Computed values

IrMo in P4/mmm, no. 123; HSE; density of states within about 0.4 eV of the Fermi energy 0.400 states/eV per atom